{"formula": "Sr2Ir", "sg": "Fm-3m, cubic", "case": "(110) slab, 10.1 Å slab", "xc": "hybrid DFT (HSE06)", "work function Φ [eV]": 2.89}
{"formula": "NaSO2", "sg": "P2/c, monoclinic", "case": "(001) slab, 8.6 Å slab", "xc": "DFT (PBEsol)", "work function Φ [eV]": 3.94}
{"formula": "Pt5NiCu6", "sg": "Immm, orthorhombic", "case": "(001) slab, 17.1 Å slab", "xc": "DFT (PBEsol)", "work function Φ [eV]": 5.39}
{"formula": "BaMg2Ag2Ga2", "sg": "R-3m, rhombohedral", "case": "(10-11) slab, 11.6 Å slab", "xc": "optB88-vdW", "work function Φ [eV]": 3.69}